hexagonal Ta6Sr3Si4O26 (No. 189), T = 300 K / r2SCAN meta-GGA / upper cut-off frequency enclosing 50% of the integrated spectral thermal conductivity κ(ω): 131 1/cm / upper cut-off frequency enclosing 90% of the integrated spectral thermal conductivity κ(ω): 657 1/cm
rhombohedral Sc6SeO12 (No. 148), T = 600 K / r2SCAN meta-GGA / upper cut-off frequency enclosing 50% of the integrated spectral thermal conductivity κ(ω): 92 1/cm / upper cut-off frequency enclosing 90% of the integrated spectral thermal conductivity κ(ω): 293 1/cm
Ca5N2Se2 (C2/m), at 300 K / r2SCAN meta-GGA / upper cut-off frequency enclosing 50% of the integrated spectral thermal conductivity κ(ω): 47 1/cm / upper cut-off frequency enclosing 90% of the integrated spectral thermal conductivity κ(ω): 219 1/cm
GaAlN2 (Pmc21), at 300 K / r2SCAN meta-GGA / upper cut-off frequency enclosing 50% of the integrated spectral thermal conductivity κ(ω): 95 1/cm / upper cut-off frequency enclosing 90% of the integrated spectral thermal conductivity κ(ω): 226 1/cm
SmCrTeO6 (P-31c), at 300 K / r2SCAN+U / upper cut-off frequency enclosing 50% of the integrated spectral thermal conductivity κ(ω): 72 1/cm / upper cut-off frequency enclosing 90% of the integrated spectral thermal conductivity κ(ω): 266 1/cm
TiO2-II, T = 600 K / r2SCAN meta-GGA / upper cut-off frequency enclosing 50% of the integrated spectral thermal conductivity κ(ω): 105 1/cm / upper cut-off frequency enclosing 90% of the integrated spectral thermal conductivity κ(ω): 355 1/cm
MgGa2GeN4 (I-42m), at 600 K / r2SCAN meta-GGA / upper cut-off frequency enclosing 50% of the integrated spectral thermal conductivity κ(ω): 98 1/cm / upper cut-off frequency enclosing 90% of the integrated spectral thermal conductivity κ(ω): 179 1/cm
cubic AlCu4 (No. 198), T = 300 K / r2SCAN meta-GGA / upper cut-off frequency enclosing 50% of the integrated spectral thermal conductivity κ(ω): 48 1/cm / upper cut-off frequency enclosing 90% of the integrated spectral thermal conductivity κ(ω): 121 1/cm
monoclinic Pb2CuB2O6 (No. 14), T = 300 K / r2SCAN meta-GGA / upper cut-off frequency enclosing 50% of the integrated spectral thermal conductivity κ(ω): 33 1/cm / upper cut-off frequency enclosing 90% of the integrated spectral thermal conductivity κ(ω): 199 1/cm
BaSn3O4 (P-62c), at 300 K / r2SCAN meta-GGA / upper cut-off frequency enclosing 50% of the integrated spectral thermal conductivity κ(ω): 35 1/cm / upper cut-off frequency enclosing 90% of the integrated spectral thermal conductivity κ(ω): 118 1/cm
monoclinic ThTl4Te4 (No. 12), T = 300 K / r2SCAN+rVV10 / upper cut-off frequency enclosing 50% of the integrated spectral thermal conductivity κ(ω): 15 1/cm / upper cut-off frequency enclosing 90% of the integrated spectral thermal conductivity κ(ω): 87 1/cm
hexagonal CuY3GeSe7 (No. 173), T = 300 K / r2SCAN meta-GGA / upper cut-off frequency enclosing 50% of the integrated spectral thermal conductivity κ(ω): 32 1/cm / upper cut-off frequency enclosing 90% of the integrated spectral thermal conductivity κ(ω): 97 1/cm